First-principles data

Calculations on Cs2BaEuI6 (P21/c, #14) with PBE yield a net magnetic moment of 0.70 μB per atom.
Calculations on InMoF6 (R-3, #148) with r2SCAN+U (remark: the magnetic order is undecided) yield a largest atomic moment of 1.77 μB, a magnetisation of 0.30 T and a lead of parallel spins over the best other order of 0.0 meV per magnetic atom.
Calculations on Mg3Mn2TiO6 (C2, #5) with r2SCAN+U yield a largest atomic moment of 4.20 μB, a magnetisation of 0.77 T and a lead of parallel spins over the best other order of -140 meV per magnetic atom.
With r2SCAN, we obtain for ordered NiSb0.5P1.5 (Pc, #7) a formation energy of -0.23 eV per atom.
Calculations on Tl2Cd3PoTe3 (P-3m1, #164) with r2SCAN+rVV10 yield a formation energy of -0.37 eV per atom.
Calculations on LiNb3Br4 (P-1, #2) with r2SCAN yield a net magnetic moment of 0.00 μB per atom.
Calculations on TiW3O8 (P1, #1) with HSE06 yield a computed band gap of 0.00 eV.
Calculations on Li6Mg3Bi4 (R3m) with HSE06 yield a computed least direct gap of 0.55 eV.
With r2SCAN+D4, we obtain for Au3IrI6 (P312, #149) a density of 7.82 g/cm³ and an energy above competing phases of 24 meV/atom.
With r2SCAN+rVV10, we obtain for Th(PO2F2)(PO4) (P21/c, #14) a volume of 13.9 Å³ per atom.
With r2SCAN+rVV10, we obtain for PbEuTe2 (P4/mmm) a density of 7.37 g/cm³, an energy above competing phases of 5 meV/atom and a cohesive energy of 3.85 eV/atom.
With PET-MAD, harmonic (on a structure that the potential relaxed and DFT didn't), we obtain for Y2SnSe5 (Pbam) a lowest optical phonon at Γ (negative if imaginary) by a learned potential of 60 cm⁻¹, a highest phonon at Γ without the LO shift by a learned potential of 231 cm⁻¹, a lowest phonon among the waves that double the cell (negative if imaginary) by a learned potential of 32 cm⁻¹, a most imaginary phonon (negative, or 0 if there is none) by a learned potential of 0 cm⁻¹, a top of the phonon spectrum by a learned potential of 231 cm⁻¹ and a mean phonon frequency by a learned potential of 133 cm⁻¹.